Calculations on Co6Sn5Al (space group Cmmm) (+1.2% biaxial strain in the (010) plane) with DFT-r2SCAN yield a total magnetic moment per atom of 0.44 μ_B/atom.
Calculations on ZrNbCN (space group Pmma) (+1% biaxial strain in the (001) plane) with LAK yield a theoretical bandgap energy of 0.00 eV.
Calculations on ordered W0.5Mo0.5N (space group P-6m2) with DFT-HSE06 yield a theoretical bandgap energy of 0.00 eV.
Calculations on Au4MnTe4 (space group I-42m) with HSE03 yield a theoretical bandgap energy of 0.00 eV.
Calculations on ordered Ta0.2Nb0.8Ru (space group P2/m) (at a pressure of 5 GPa) with DFT-r2SCAN yield an a-axis lattice constant of 6.902 Å, a b-axis lattice constant of 3.049 Å, a lattice constant c of 7.415 Å, a density ρ of 11.33 g/cm³, a mean nearest-neighbour (NN) spacing of 2.626 Å and a shortest Ta–X distance (X in the first shell) of 2.619 Å.
Calculations on ordered SnS0.8Se0.2 (space group I4/m) with PET-OMat-S (machine-learned potential) yield an E_form of -0.42 eV atom⁻¹.
With DFT-HSE06, we obtain for Mg2Cd5Te7 (space group R3m) (+0.75% biaxial strain in the (0001) plane) a theoretical bandgap energy of 1.82 eV.
Calculations on Pt2FePd (space group Imm2) with SevenNet-0 (machine-learned potential) (remark: without LO-TO splitting) yield a top zone-centre optical mode of 209 1/cm.
With DFT-HSE06, we obtain for BaPt2As (space group I-42d) a density of states within about 0.2 eV of the Fermi energy of 0.213 states/eV per atom.
With DFT-PBEsol, we obtain for TiMn2Pt (space group P4/mmm) (90° spin spiral) a largest atomic spin magnetic moment of 2.103 μ_B and an E − E(FM start) of 4.288 meV per Mn atom.
With PET-OMat-S (machine-learned potential), we obtain for KBaBi (space group P-62m) an elastic constant C44 of 12.30 GPa, a Poisson's ratio from the Hill-averaged bulk and shear moduli of 0.256, a speed of sound (longitudinal, polycrystalline) of 2.618 km/s, a S-wave velocity of the polycrystalline material of 1.499 km/s and a Debye temperature from elastic wave velocities of 140.4 K.
Calculations on CrPt (space group P4/mmm) with DFT-PBEsol yield an atomic volume of 13.4 Å³ per atom.
With DFT-r2SCAN, we obtain for NbMoSi (space group Pnma) (at a pressure of 10 GPa) a longest center-to-vertex distance in the Mo coordination polyhedron of 2.985 Å and a volumetric change of -4.005 %.
Calculations on high-pressure UO3 with HSE06+BSE (remark: doubtful) yield an electron–hole binding energy of the lowest direct excitonic state of 0.806 eV, an energy of the lowest optically active exciton of 3.195 eV and a refractive index at 589 nm including excitonic effects of 2.475.
With WC, we obtain for K2PbCl4 (space group C2/m) a S-wave velocity of the polycrystalline material of 1.581 km/s and a Debye temperature from elastic wave velocities of 167.6 K.
Calculations on Mn2CoPb (space group F-43m) (with the lattice vectors of Mn2CoGe) with PBEsol+DMFT yield a max. long-lived d moment (PM state) of 3.180 μ_B and a max. instantaneous d moment of 3.408 μ_B.
With DFT-r2SCAN, we obtain for Pd7Al (space group I4/mmm) (under biaxial strain of -0.8% in the (001) plane) a lattice strain Δd/d_0 of the (001) planes of 1.150 %.
With DFT-HSE06, we obtain for NiCdF6 (space group R-3) an a-axis lattice constant of 5.105 Å, a lattice constant c of 13.83 Å, a density ρ of 4.549 g/cm³, a mean nearest-neighbour (NN) spacing of 1.831 Å, a shortest F–X distance (X in the first shell) of 1.771 Å and a longest center-to-vertex distance in the F coordination polyhedron of 1.771 Å.
With DFT-r2SCAN, we obtain for AgZn5 (space group Cmmm) an atomic volume of 14.6 Å³ per atom.
With SOGGA11-X, we obtain for Cd6S2SeTe3 (space group P3m1) (+1% uniaxial strain along [0001]) a theoretical bandgap energy of 2.47 eV.
With sX-LDA, we obtain for HfSi3C4 (space group Amm2) a theoretical minimum direct band gap of 2.208 eV and a harmonic mean of the directional hole effective masses of 1.273 m0.
Calculations on TiTa4Fe5 (space group P4/mmm) with DFT (LDA) yield a density of states within about 0.2 eV of the Fermi energy of 0.861 states/eV per atom, a spin polarization near the Fermi level of 63.37 % and a largest atomic spin magnetic moment of 0.996 μ_B.
Calculations on Cr2Ni2AgAu3 (space group Fmmm) (on the lattice of Cr2Pd2AgAu3) with MACE-MPA-0 (machine-learned potential) yield a Hill-averaged shear modulus G_H of 36.74 GPa, a Young's modulus (Voigt–Reuss–Hill average) of 96.48 GPa, a Poisson's ratio from the Hill-averaged bulk and shear moduli of 0.313, a speed of sound (longitudinal, polycrystalline) of 3.434 km/s, a S-wave velocity of the polycrystalline material of 1.792 km/s and a Debye temperature from elastic wave velocities of 233.5 K.
Calculations on WAl4 (space group I4/m) with DFT-r2SCAN yield a density ρ of 6.417 g/cm³, a mean nearest-neighbour (NN) spacing of 2.652 Å, an a-axis lattice constant of 6.524 Å, a lattice constant c of 3.548 Å and a W-site bond length averaged over the 12 nearest neighbours of 2.773 Å. As measured, WAl4 (Cm) has a density of 6.04 g/cm³ (X-ray).